interstitial O at the coincidence interface of C54 TiSi2(001) with Si-terminated 3C-SiC(111), interfacial area of 0.59 nm² per solute, 3:7 surface-cell matching, rotated 10.7°, strains of 1.6% and 1% applied to SiC, a the shortest and c the longest lattice axis; r²SCAN (remark: not checked against measurements; an idealized interface, with no sites tried inside the SiC; includes a transfer of charge that parted faces wouldn't have); ΔE_FS of an interstitial solute, bulk TiSi2 site to SiC fracture surface (negative if bound): -2.65 eV
interstitial C at the coincidence interface of C54 TiSi2(001) with Ta-terminated WC-type TaN(0001), interfacial area of 1.38 nm² per solute, 7:19 surface-cell matching, rotated 4.2°, strains of -1.2% and -1.8% applied to TaN, a the shortest and c the longest lattice axis; r²SCAN (remark: not checked against measurements; an idealized interface, with no sites tried inside the TaN; the host has moments that may be an artifact; the conductor would break within itself first); E_seg,FS (interstitial site in bulk TiSi2, solute on the TiSi2 fracture surface, negative if favourable): -2.43 eV